Simulation summary

| compound | symmetry | system | theory | remark | result | observed |
|---|---|---|---|---|---|---|
| TaVN2 | P3m1 | -3% uniaxial strain along [0001], other dimensions held | PBEsol | doubtful | strain energy 23.27 meV/atom | - |
| TiH2 | I4/mmm | on the lattice of ZrH2 | PBEsol | - | bulk modulus B0 46 GPa | unstrained TiH2 (phase not stated): bulk modulus 142 GPa |